In3Al2N4As (space group Cm), Ge substituting for Al (next to 1 N), 1 in 6 by PBEsol -> density of states within about 0.4 eV of the Fermi level 0.079 states/eV per atom
ScHf2Co4Si4 (scandium hafnium cobalt silicide) (space group C2/m) by r2SCAN+SOC -> density of states within about 0.4 eV of the Fermi level 0.595 states/eV per atom
B2 TiRu (space group Pm-3m), (110)-oriented surface, 10.8-Å-thick slab by r2SCAN -> mean distance to the nearest neighbour 2.604 Å, distance between the film's outermost nuclei 8.717 Å, shortest distance between two atoms 2.526 Å
HfSnS2Se2 (space group P2/m) by SOGGA -> density of states within about 0.4 eV of the Fermi level 0.251 states/eV per atom
InAl3As4 (indium aluminum arsenide) (space group P3m1), (11-20)-oriented surface, 8.2-Å-thick slab by N12-SX -> theoretical band gap 2.29 eV
Pb2HfTiO6 (lead hafnium titanium oxide) (space group Cm), neutral lead vacancy (site 1 of 2), supercell size: 30 atoms by HSE06 -> theoretical widest gap near the Fermi level 3.869 eV, theoretical gap between filled and empty levels 0.000 eV
hcp Ag (space group P63/mmc), (10-11) surface, 8.8 Å film by EAM (force field) -> surface energy 0.67 J/m2 [measured: Ag (Fm-3m): mean surface energy 1.14 J/m² (crystal-vapor)]
HfZr4MoN6 (space group P3m1) by r2SCAN+SOC -> density of states within about 0.4 eV of the Fermi level 0.395 states/eV per atom
CaYRh2 intermetallic (space group P4/mmm), (110)-oriented surface, 9.5-Å-thick slab by HSE03 (remark: doubtful: it includes the strain energy of another functional's geometry) -> surface energy 1.22 J/m2
YAg8 intermetallic (space group I4/mmm), (110)-oriented surface, 18.6-Å-thick slab by HISS -> work function 4.08 eV
UNi4Zn intermetallic (space group F-43m), neutral uranium-on-zinc antisite defect, supercell size: 24 atoms by HSEsol -> density of states within about 0.4 eV of the Fermi level 0.467 states/eV per atom, spin polarisation near the Fermi level -5.01 %, net spin moment of the cell 13.31 μB, largest spin moment on one atom 1.513 μB
VRh2Ga (space group P4/mmm), Ru substituting for Rh, 1 in 16 by r2SCAN+SOC (remark: doubtful: the cells may differ in a second way, such as a distortion that only some of them made, so their differences needn't come from the stated change) -> substitution energy 0.44 eV
CaCu8Zn4 intermetallic (space group C2/m), zinc-site indium, 1/8 substitution by PBEsol -> substitution energy 0.62 eV
KAcSeTe (space group R3m) by PBEsol -> electron effective mass 0.51 m_e
Ga8Te4SeS3 (space group Pm), tellurium-site bromine (site 4 of 4), 1/8 substitution by HSE06+D3(BJ) -> theoretical gap between filled and empty levels 0.000 eV
RuPtAl2 (space group P4/mmm), neutral Al vacancy, 32-atom cell, from the pure elements by PBEsol -> formation energy 2.76 eV